rutile GeO2 (space group P42/mnm), Cu on Ge's site, charge +1, spin 2, about C2v symmetry, nucleus: O with 2 Ge at 1.86 Å and 1 Cu at 1.94 Å, 1.94 Å from the atom with the most spin, mean of 2 alike; hybrid DFT (HSE06); principal component of A(¹⁷O) with the smallest absolute value -13.9 MHz; ¹⁷O principal hyperfine coupling constant (middle by magnitude) -15.4 MHz; oxygen-17 hyperfine interaction tensor eigenvalue farthest from zero -31.7 MHz; core-polarization contribution to the ¹⁷O isotropic hyperfine coupling constant 5.42 MHz